We ran a learned potential, on slabs that it relaxed and DFT didn't on Cu2Hf3Ge3 (#63) and found that its mean surface energy of the equilibrium shape, from slabs that a learned potential relaxed and DFT didn't is 1.87 J/m², its share of the equilibrium shape on its main form of face, from slabs that a learned potential relaxed and DFT didn't is 23.7 %, its flatness of the equilibrium shape, from slabs that a learned potential relaxed and DFT didn't is 1.09, its elongation of the equilibrium shape, from slabs that a learned potential relaxed and DFT didn't is 1 and its sphericity of the equilibrium shape, from slabs that a learned potential relaxed and DFT didn't is 0.95.